DFT results

| Crystal | Method | d_min (film–substrate) [Å] | Interface dipole potential [eV] |
|---|---|---|---|
| Fm-3m TiC(100)/Fm-3m K2SnCl6(100) | r²SCAN+rVV10 | 2.76 | 0.666 |